Calculated properties

1. Sr2ScO3Cl [P4/nmm]: HSE06 calculated smallest valence-to-conduction band gap at the same k-point 5.735 eV
2. (100)-oriented strontium selenite surface [Pnma], 12.5 Å film: r²SCAN calculated smallest valence-to-conduction band gap at the same k-point 4.357 eV
3. BiSb2GaTe6 [Cm], ultrathin sheet, 3 layers: HSE03 calculated smallest valence-to-conduction band gap at the same k-point 0.669 eV
4. Zn3SSe2 [Cc]: GGA-PBEsol calculated smallest valence-to-conduction band gap at the same k-point 1.477 eV
5. sodium aluminium hydride [I41/a]: GW (G₀W₀@PBEsol) calculated smallest valence-to-conduction band gap at the same k-point 6.840 eV
6. (100)-oriented CuBiS2 surface [Fdd2], 7.6 Å film: HSE06 calculated smallest valence-to-conduction band gap at the same k-point 1.960 eV [lab value: bulk CuBiS2 (Pnma): band gap 1.65 eV]
7. (001)-oriented silver(I) selenate surface [Fddd], 9.4 Å film: HSE06 calculated smallest valence-to-conduction band gap at the same k-point 2.658 eV
8. WSTe [R3m], sheet, 1 layer: GW (G₀W₀@r2SCAN) calculated smallest valence-to-conduction band gap at the same k-point 2.541 eV
9. BaSrZr2O6 [I-42m]: PBE0@PBE calculated smallest valence-to-conduction band gap at the same k-point 6.170 eV
10. Ba2CaF6 [Immm]: HISS calculated smallest valence-to-conduction band gap at the same k-point 9.758 eV
11. Rb2KAt3 [P-3m1], (11-20) surface, 5.2 Å film: rev-vdW-DF2 calculated smallest valence-to-conduction band gap at the same k-point 2.938 eV
12. KBaSb [F-43m], (110) surface, 8.6 Å film: LDA calculated smallest valence-to-conduction band gap at the same k-point 0.672 eV